Formula  Case  Method  Remark  Shift of the vacuum level from the unmodified surface, relative to the potential deep in the slab [eV]
restructured a-Si3N4 bearing F and NH, with 5.2 N nm⁻² each replaced by 3 F  1.16 nm^2 surface supercell  r2SCAN+rVV10  a rebuilt layer, which a real surface needn't reach; one patch of a glass that a learned potential made  1.03
initially clean bixbyite Y2O3(111) after adsorption of 1.5 HBr/nm²  1.94 nm^2 surface supercell  HSE06//r2SCAN+rVV10  -  0.34
diamond(100) slab with Cl surface coverage of 7.9 atoms per square nanometre, built from the bare (2×1) surface with symmetric dimers  1.01 nm^2 surface supercell  r2SCAN+rVV10  r2SCAN+rVV10's magnetism here may be an artefact; this method missed its lab check on level shifts  0.18
AlN (0001) face bearing H2O on one in four first-layer Al atoms and OH on all the others, once Br has displaced 9.0 OH/nm²  1.00 nm^2 surface supercell  RPBE//r2SCAN+rVV10  a rebuilt layer, which a real surface needn't reach; the polar slab has an unscreened field; the starting surface has a lower form  1.79
Si(111), with one OH on each top Si atom, after replacing 0.9 OH per nm² by Cl  1.15 nm² cell  RPBE//r2SCAN+rVV10  r2SCAN+rVV10 missed its lab check on level shifts  0.23
a rearranged form of bare monoclinic HfO2(001), after adsorbing 11.4 HBr per nm²  1.05 nm² cell  RPBE//r2SCAN+rVV10  a rebuilt layer, which a real surface needn't reach  0.43
Ge(110):H with one H on every top-layer Ge atom, after uptake of 2.2 HCl per nm²  1.36 nm^2 surface supercell  r2SCAN+rVV10  a rebuilt layer, which a real surface needn't reach; this method missed its lab check on level shifts  0.57
OH-bearing a-Ta2O5 + 6.3 HCl(ads)/nm² in a rearranged geometry  1.27 nm^2 surface supercell  RPBE//r2SCAN+rVV10  a rebuilt layer, which a real surface needn't reach; one patch of a glass that a learned potential made; the starting surface has a lower form  1.40